Computed values

With DFT-r2SCAN, we obtain for SrPdCuAs2 (strontium palladium copper arsenide) (P4/nmm) a N(E_F) of 0.43 per eV per atom.

With DFT-r2SCAN, we obtain for InSn4Bi (C2/m) a N(E_F) of 0.49 per eV per atom.

Calculations on intermetallic Hf4NbSn3 (I4/mcm) with DFT-r2SCAN yield a N(E_F) of 0.66 per eV per atom.

Calculations on intermetallic ScZr3Nb (P-1) with DFT-r2SCAN yield a N(E_F) of 0.93 per eV per atom.